Computed values

Ti-substituted Pca2₁ Hf0.5Zr0.5O2, 6.25% of cation sites (in-plane lattice fixed to the polar phase's (111) plane at -1% biaxial strain, most stable orientation of this phase, one Hf15Zr15Ti2O64 special quasirandom structure) was studied in r²SCAN+rVV10, where its mean Bader charge of Ti equals 2.36 e, its mean Bader charge of Hf equals 2.73 e, its mean Bader charge of Zr equals 2.69 e and its mean Bader charge of O equals -1.34 e.

Within RPBE//rev-vdW-DF2, the reaction Co(tmeda)* → Co(CH3N(CH3)CH2CHN(CH3)CH3)* + H* on Co(0001) (tmeda: tetramethylethylenediamine) (remark: the barrier may be too low, as DFT didn't follow the whole path) is found to have an activation barrier from the adsorbed reactant of 1.58 eV.

Hf(NMe2)4 adsorbed on hydroxylated β-Ga2O3(010), with 5.8 terminal OH and 5.8 bridging OH per nm² (coverage 0.73 per nm², reacted: HfC8H26N4 (with H2 from the surface, on O)) was studied in RPBE-D3//r²SCAN+rVV10 (remark: not checked against measurements; other products may be lower), where its reactive adsorption energy from the gas (negative if exothermic) equals -2.96 eV.

Within ωB97M-V//ωB97X-D3(BJ), the gas-phase dissociation SnH2(iPr)⁺ → SnH(iPr) + H⁺ (remark: not checked against measurements) is found to have a dissociation energy at 0 K of 8.59 eV.

Within transition-state theory on rev-vdW-DF2//r²SCAN+rVV10, bis(tert-butylimido)bis(dimethylamido)molybdenum adsorbed on a full inhibitor layer of 3-hexyne (bound by hexyne → C6H9* + ½ H2; 3.3 per nm²), less one molecule per cell, on bare Mo(110) (1.54 nm² cell, gas at 10 Pa) (remark: not checked against measurements; with estimated vibrations) is found to have a log10 of the equilibrium fractional coverage by the intact molecule, ignoring reactions (250 °C) of -9.1.

Within ωB97M-V//ωB97X-D3(BJ), the gas-phase ion-pair formation e⁻ + n-C3F7I → n-C3F7⁺ + I⁻ + e⁻ (parent molecule: heptafluoro-1-iodopropane) (remark: not checked against measurements) is found to have a thermochemical threshold energy at 0 K of 8.27 eV.

the gas-phase dissociative ionization e⁻ + Ta(NEt)F3 → Ta(NEt)F2 + F⁺ + 2 e⁻ was studied in ωB97M-V//ωB97X-D3(BJ) (remark: not checked against measurements), where its thermochemical threshold energy at 0 K equals 23.91 eV.

Within rev-vdW-DF2, NHNH(a) → 2 NH(a) over Ru(10-15) (remark: this method missed its lab check) is found to have an activation barrier from the adsorbed reactant of 0.66 eV and an energy of the transition state relative to the gas-phase reactant of -2.53 eV.

Within r2SCAN, an O atom (neighbours Zn at 1.95 Å (which has 3 O), Zn at 1.98 Å (3 O), In at 2.18 Å (6 O), In at 2.23 Å (5 O); 2.84 Å from the defect) at an O vacancy (charge +1; the missing O was bonded to 1 In, 1 Ga and 2 Zn; nearest metals Zn at 1.9 Å, Zn at 1.9 Å, In at 2.2 Å, Ga at 2.9 Å and Ga at 3.6 Å) in amorphous phase of In-Ga-Zn-O with 1:1:2 cation stoichiometry (remark: not checked against measurements; a learned potential made the glass; it may ionize in a larger cell; this form is never the stable one in HSE06) is found to have an isotropic ¹⁷O hyperfine coupling of -60.3 MHz, a principal ¹⁷O hyperfine value (smallest in size) of -50.4 MHz, a principal ¹⁷O hyperfine value (middle in size) of -50.6 MHz and a principal ¹⁷O hyperfine value (largest in size) of -79.9 MHz.

aqueous-phase Si-N cleavage by HF + H3PO4 in Si(NH2)3-N(SiH3)2 (SiN cluster model) (3 more waters included explicitly, 1 mol dm⁻³ etchant with its components already associated, proceeds associatively) was studied in r²SCAN-D4/SMD//B3LYP-D4 (remark: this method missed its lab check), where its Gibbs energy of the fourth transition state relative to the separated reactants (H transfer, 25 °C) equals -92.7 kJ/mol, its Gibbs energy of the fourth intermediate relative to the separated reactants (adduct, 25 °C) equals -92.8 kJ/mol, its Gibbs energy of the fifth transition state relative to the separated reactants (Si-N breaks, 25 °C) equals -78.8 kJ/mol and its Gibbs energy of the product complex relative to the separated reactants (25 °C) equals -134.4 kJ/mol.

Within r²SCAN-D4/SMD//B3LYP-D4 with 12 explicit outer waters, the aqueous equilibrium [Au(H2O)2]⁺ + C3H4N2 ⇌ [Au(C3H4N2)(H2O)]⁺ + H2O (ligand, in any protonation state: pyrazole) (remark: the same calculation in ωB97M-V/SMD missed its lab check; the method's mean absolute error on like measurements is 1.9 log units) is found to have a log10 of the binding constant at 25 °C of 9.8.

the gas-phase reaction ZrEtCl3 → ZrCl3 + Et was studied in a collision-limit estimate on ωB97M(2)//PBE0-D3(BJ) (remark: not checked against measurements), where its log10 of an upper bound on the high-pressure rate constant in s⁻¹ (200 °C) equals -11.5, its log10 of an upper bound on the high-pressure rate constant in s⁻¹ (300 °C) equals -6.2 and its log10 of an upper bound on the high-pressure rate constant in s⁻¹ (400 °C) equals -2.5.

A defect pair of a N substitutional on O and a N substitutional on O in cuprite Cu2O (charge -1, D2d symmetry, local vibrational mode: the 3rd highest of 3, shared by the defect's N and N, 2-fold degenerate) was studied in PBEsol at r²SCAN's lattice (remark: its lab check passed, but had no case like this), where its harmonic wavenumber equals 692 cm-1.

The reaction InCH3(g) + H* → InH(CH3)* (insertion in a surface bond) at a surface P atom on H-covered GaP(001)-2×2 (one H on each dimer, 1.18 nm² cell) was studied in transition-state theory on r²SCAN+rVV10 (remark: not checked against measurements), where its log10 of the rate of crossing the barrier in s⁻¹ (from the gas at 1 Torr, per free site, 400 °C) equals 3.6, its log10 of the rate of crossing the barrier in s⁻¹ (from the gas at 1 Torr, per free site, 550 °C) equals 3.5, its log10 of the rate of crossing the barrier in s⁻¹ (from the gas at 1 Torr, per free site, 700 °C) equals 3.4, its log10 of the rate constant of crossing the barrier in s⁻¹ (from the adsorbed state, 400 °C) equals 9.5, its log10 of the rate constant of crossing the barrier in s⁻¹ (from the adsorbed state, 550 °C) equals 10.2 and its log10 of the rate constant of crossing the barrier in s⁻¹ (from the adsorbed state, 700 °C) equals 10.7.

AlMe2Cl adsorbed on aminated monoclinic HfO2(001), with 3.8 bridging NH2 and 3.8 bridging OH per nm² (adsorbed as the whole molecule, 0.95 per square nanometre) was studied in RPBE-D3//r²SCAN+rVV10 (remark: not checked against measurements; the surface is metastable, as it has a lower form), where its adsorption energy (against half a free [AlMe2Cl]2 molecule) equals -1.12 eV.

Within r²SCAN on r²SCAN+rVV10 geometries, reacted Ta(NMe2)5 (split into C6H18N3Ta (on Si) and 2 × C2H6N (on Si)) on clean Si(100)-p(2×2) surface with asymmetric dimers (θ = 0.85 nm⁻²) (remark: other products may be lower) is found to have a shift of the vacuum level by the adsorbate (relative to the adsorbate-free surface) of -2.32 eV.